First-principles data

Compound & Space group & Case & Method & Result \\
\hline
Mo2CoS4 & C2/m & +2% biaxial strain in the (010) plane & DFT-LDA & electronic DOS in a window of about ±0.2 eV centered on the Fermi energy 0.513 states/eV per atom \\
NbMo$_{2}$N$_{3}$ (niobium molybdenum nitride) & P$\bar{3}$m1, No. 164 & - & BLYP & electronic DOS in a window of about ±0.4 eV centered on the Fermi energy 0.438 states/eV per atom \\